Calculated properties

We ran DFT-r2SCAN on rhombohedral WZr2Mo2C5 (#160) (same cell size and shape as WTi2Mo2C5) and found that its mean distance to the nearest neighbour is 2.155 Å and its mean distance from the Zr site to its 6 nearest neighbours is 2.236 Å.

When tetragonal BaSrCo4P8 (#123) (+3% equibiaxial strain in (001), other strain components zero) is calculated with DFT-r2SCAN, the mean distance to the nearest neighbour is 2.336 Å, the shortest distance from Co to its first shell of neighbours is 2.191 Å and the longest distance from Co to its first shell of neighbours is 2.205 Å.

When hexagonal Hf2MoSe4Te2 (#187) (same cell size and shape as W2MoSe4Te2) is calculated with r2SCAN+rVV10, the mean distance to the nearest neighbour is 2.641 Å and the mean distance from the Hf site to its 6 nearest neighbours is 2.612 Å.

When hexagonal Ni3Co (#194) (+2.4% equibiaxial strain in (0001), other strain components zero) is calculated with DFT-PBEsol, the mean distance to the nearest neighbour is 2.466 Å, the shortest distance from Ni to its first shell of neighbours is 2.466 Å and the longest distance from Ni to its first shell of neighbours is 2.520 Å.

When tetragonal MgZnO2 (#141) (same cell size and shape as CdZnO2) is calculated with DFT-r2SCAN, the mean distance to the nearest neighbour is 2.200 Å and the mean distance from the Mg site to its 6 nearest neighbours is 2.257 Å.

We ran DFT-r2SCAN on orthorhombic BaCu3O4 (#65) (-2.25% axial strain along [100] at fixed cross-section) (remark: doubtful: the cells may be in different spin or electronic states, so their differences needn't come from the stated change) and found that its mean distance to the nearest neighbour is 2.013 Å, its shortest distance from Cu to its first shell of neighbours is 1.896 Å and its longest distance from Cu to its first shell of neighbours is 1.941 Å.

When rhombohedral Co4Sb4SeS3 (#146) (same cell size and shape as Ir4Sb4SeS3) is calculated with DFT-HSE06, the mean distance to the nearest neighbour is 2.482 Å and the mean distance from the Co site to its 6 nearest neighbours is 2.528 Å.

We ran rVV10 on monoclinic MnMoO4 (#15) (same cell size and shape as CuMoO4) and found that its mean distance to the nearest neighbour is 1.856 Å and its mean distance from the Mn site to its 4 nearest neighbours is 1.998 Å.

We ran r2SCAN+D3(BJ) on Bi4Te2S (R-3m) (on the lattice of Sb4Te2S) and found that its mean distance to the nearest neighbour is 2.977 Å and its mean distance from the Bi site to its first shell of neighbours is 2.981 Å.

When monoclinic NiWO4 (#13) (+2% equibiaxial strain in (010), other strain components zero) is calculated with DFT-r2SCAN, the mean distance to the nearest neighbour is 1.898 Å, the shortest distance from O to its first shell of neighbours is 1.819 Å and the longest distance from O to its first shell of neighbours is 2.132 Å.

We ran DFT-r2SCAN on cubic NbV4Rh (#216) (+3% axial strain along [001] at fixed cross-section) and found that its mean distance to the nearest neighbour is 2.611 Å, its shortest distance from Rh to its first shell of neighbours is 2.906 Å and its longest distance from Rh to its first shell of neighbours is 3.057 Å.

We ran DFT-r2SCAN on tetragonal NbAs (#109) (+2.25% [001]/[110] shear strain) and found that its mean distance to the nearest neighbour is 2.613 Å, its shortest distance from Nb to its first shell of neighbours is 2.613 Å and its longest distance from Nb to its first shell of neighbours is 2.639 Å.

When tetragonal PbS2 (#129) (same cell size and shape as NpS2) is calculated with DFT-PBEsol, the mean distance to the nearest neighbour is 2.673 Å and the mean distance from the Pb site to its 9 nearest neighbours is 2.830 Å.

When L12 NbCo3 (+1.6% axial strain along [001] at fixed cross-section) is calculated with DFT-r2SCAN, the mean distance to the nearest neighbour is 2.546 Å, the shortest distance from Nb to its first shell of neighbours is 2.546 Å and the longest distance from Nb to its first shell of neighbours is 2.567 Å.

We ran DFT-r2SCAN on cubic Cd3PbSe4 (#221) (same cell size and shape as Cd3PbS4) and found that its mean distance to the nearest neighbour is 2.798 Å and its mean distance from the Se site to its 6 nearest neighbours is 2.798 Å.

We ran DFT-PBEsol on wurtzite CdO (+2% axial strain along [11-20] at fixed cross-section) and found that its mean distance to the nearest neighbour is 2.204 Å, its shortest distance from O to its first shell of neighbours is 2.204 Å and its longest distance from O to its first shell of neighbours is 2.229 Å.

We ran DFT-r2SCAN on cubic perovskite BaNbO3 (#221) (+2% equibiaxial strain in (110), other strain components zero) and found that its mean distance to the nearest neighbour is 2.240 Å, its shortest distance from Nb to its first shell of neighbours is 2.070 Å and its longest distance from Nb to its first shell of neighbours is 2.091 Å.

When TiRuNi3Al3 (Amm2) (+1.6% uniaxial strain along [100], other dimensions held) is calculated with DFT-r2SCAN, the mean distance to the nearest neighbour is 2.530 Å, the shortest distance from Ti to its first shell of neighbours is 2.529 Å and the longest distance from Ti to its first shell of neighbours is 2.983 Å.

We ran r2SCAN+D3(BJ) on trigonal WTi2S2Se4 (#156) (-3% equibiaxial strain in (0001), other strain components zero) and found that its mean distance to the nearest neighbour is 2.478 Å, its shortest distance from W to its first shell of neighbours is 2.424 Å and its longest distance from W to its first shell of neighbours is 2.424 Å.

When trigonal BaMgAg2Nb2O8 (#147) (same cell size and shape as BaMgAg2As2O8) is calculated with DFT-r2SCAN, the mean distance to the nearest neighbour is 1.976 Å and the mean distance from the Nb site to its 4 nearest neighbours is 1.841 Å.

We ran DFT-PBEsol on tetragonal Gd3Se2F4 (#139) (same cell size and shape as Gd3S2F4) and found that its mean distance to the nearest neighbour is 2.498 Å and its mean distance from the Se site to its 9 nearest neighbours is 2.985 Å.

We ran r2SCAN+D3(BJ) on monoclinic C4H10N2S4 (#14) (+4.5% [010]/[001] shear strain) and found that its mean distance to the nearest neighbour is 1.218 Å, its shortest distance from C to its first shell of neighbours is 1.086 Å and its longest distance from C to its first shell of neighbours is 1.460 Å.

When monoclinic TaW3S5Se3 (#8) (+2% equibiaxial strain in (100), other strain components zero) is calculated with r2SCAN+D3(BJ), the mean distance to the nearest neighbour is 2.454 Å, the shortest distance from S to its first shell of neighbours is 2.413 Å and the longest distance from S to its first shell of neighbours is 2.472 Å.

We ran DFT-r2SCAN on orthorhombic La2Rh2PdGe3 (#38) (same cell size and shape as La2Rh2PdSi3) and found that its mean distance to the nearest neighbour is 2.630 Å and its mean distance from the Ge site to its first shell of neighbours is 2.453 Å.

We ran DFT-HSE06 on monoclinic In3Al2Sb3As2 (#8) (+2% equibiaxial strain in (001), other strain components zero) and found that its mean distance to the nearest neighbour is 2.621 Å, its shortest distance from In to its first shell of neighbours is 2.687 Å and its longest distance from In to its first shell of neighbours is 2.866 Å.

When orthorhombic GeAsSe (#52) (+2.25% equibiaxial strain in (001), other strain components zero) is calculated with r2SCAN+D3(BJ), the mean distance to the nearest neighbour is 2.407 Å, the shortest distance from Ge to its first shell of neighbours is 2.371 Å and the longest distance from Ge to its first shell of neighbours is 2.502 Å.

When orthorhombic PtPd4Ag3Au (#44) (+2.25% [001]/[100] shear strain) is calculated with DFT-r2SCAN, the mean distance to the nearest neighbour is 2.779 Å, the shortest distance from Ag to its first shell of neighbours is 2.781 Å and the longest distance from Ag to its first shell of neighbours is 2.907 Å.

When rhombohedral ScPdCu3Ni (#160) (+1.5% equibiaxial strain in (0001), other strain components zero) is calculated with DFT-r2SCAN, the mean distance to the nearest neighbour is 2.565 Å, the shortest distance from Sc to its first shell of neighbours is 2.829 Å and the longest distance from Sc to its first shell of neighbours is 2.986 Å.

We ran DFT-PBEsol on cubic Ti2FeGa (#216) (same cell size and shape as Mn2FeGa) and found that its mean distance to the nearest neighbour is 2.456 Å and its mean distance from the Ti site to its 8 nearest neighbours is 2.456 Å.

We ran DFT-r2SCAN on monoclinic Zr6MoWN12 (#8) (+1.5% axial strain along [010] at fixed cross-section) and found that its mean distance to the nearest neighbour is 1.988 Å, its shortest distance from Mo to its first shell of neighbours is 1.834 Å and its longest distance from Mo to its first shell of neighbours is 1.885 Å.

When hexagonal FeIr3 (#194) (same cell size and shape as MoIr3) is calculated with DFT-r2SCAN, the mean distance to the nearest neighbour is 2.702 Å and the mean distance from the Fe site to its 12 nearest neighbours is 2.729 Å.

When Sc2Si4O11 (P-1) (+1.6% uniaxial strain along [100], other dimensions held) is calculated with r2SCAN+D3(BJ), the mean distance to the nearest neighbour is 1.670 Å, the shortest distance from Sc to its first shell of neighbours is 1.820 Å and the longest distance from Sc to its first shell of neighbours is 2.090 Å.